Simulation summary

According to r²SCAN, Be substituting for Si in C40 CrSi2 (space group P6222) (1 in 18) has an energy of substitution of 0.1 eV. According to PBEsol, the point defect Pt$_\text{Ni}$ in Heusler LiNi$_{2}$Ge (space group Fm$\bar{3}$m, #225) (1 in 16) has an energy of substitution of -0.3 eV. At the HSE06 level, the point defect Sb$_\text{Si}$ in ScCu$_{2}$Si (space group Cmcm, #63) (1 in 8) (remark: doubtful: it includes the strain energy of another functional's geometry) shows an energy of substitution of 0.1 eV. At the LDA level, Cl substituting for S (site 3 of 3) in Cd5S3Te2 (space group Cm) (1 in 9) (remark: doubtful: it includes the strain energy of another functional's geometry) shows an energy of substitution of 0.5 eV.